Simulation summary

Compound & Symmetry & System & Method & Remark & Average distance from each atom to its closest neighbor [angstrom] & Geometric slab thickness excluding atomic radii [angstrom] & Smallest interatomic separation [angstrom] \\
\hline
PaC$_2$ (001) & I4/mmm & t$_{film}$ = 6.1 Å & r²SCAN & - & 1.653 & 4.249 & 1.360 \\
PbSnSSe (11-20) & R3m & t$_{film}$ = 8.4 Å & GGA-PBEsol & - & 2.694 & 6.454 & 2.626 \\
cubic CrN (110) & - & t$_{film}$ = 8.6 Å & GGA-PBEsol & not the ground state; doubtful & 1.902 & 7.285 & 1.862 \\
GaAlO$_3$ (0001) & R-3 & t$_{film}$ = 13.3 Å & GGA-PBEsol & - & 1.863 & 11.31 & 1.775 \\